Within revTPSS, Hf₄CuAl in P4/mmm, no. 123 is found to have a computed energy band gap of 0.00 eV.

KTlCl₄ in I4₁/a, no. 88 was studied in HSE12, where its computed energy band gap equals 4.28 eV.

BaNiO₂ in Cmcm, no. 63 (+0.8% biaxial strain in the (100) plane) was studied in r2SCAN50, where its computed energy band gap equals 6.72 eV.

Li₃CrO₃H₃ in R3, no. 146 was studied in DFT-r2SCAN, where its computed energy band gap equals 2.01 eV.

Within DFT-HSE06, Ti₂SiMoC₄ in P3m1, no. 156 (-1% biaxial strain in the (0001) plane) is found to have a computed energy band gap of 0.00 eV.

PuPt2 in Fd-3m was studied in LDA (VWN), where its computed energy band gap equals 0.00 eV. In the lab, PuPt2 (Fd-3m) shows a band gap of 0 eV (MgCu2 type, metallic, no gap).

C₁₄H₁₄N₄O₄ in P-1, no. 2 (at 0.5 GPa) was studied in GW (G0W0@PBE), where its computed energy band gap equals 4.16 eV.

Within DD-r2SCANH, Ba₃SrO₄ in Amm2, no. 38 is found to have a computed energy band gap of 4.14 eV.

C₁₂H₆N₂O₂S₂ in P2₁/c, no. 14 was studied in r2SCAN0, where its computed energy band gap equals 2.41 eV.

Within DFT-HSE06, Cu₂SiSe₃ in Cc, no. 9 is found to have a computed energy band gap of 1.43 eV.

Within DFT (LDA), Cu₃NbS₃Se in R3m, no. 160 is found to have a computed energy band gap of 1.55 eV.

Within DFT-HSE06, Ir₂AgRh₃Ni₂Al₈ in Amm2, no. 38 is found to have a computed energy band gap of 0.00 eV.

Within DFT-HSE06, Cs₂ScAlC₄O₁₂ in P-1, no. 2 is found to have a computed energy band gap of 6.05 eV.

In2Ga4AlSb7 in R3m was studied in DFT-HSE06, where its computed energy band gap equals 0.48 eV.

Within DFT-r2SCAN, Ti3Rh6SnPb2 in Immm is found to have a computed energy band gap of 0.00 eV.

MgAl₂GeO₆ in R3, no. 146 was studied in DFT-HSE06, where its computed energy band gap equals 6.51 eV.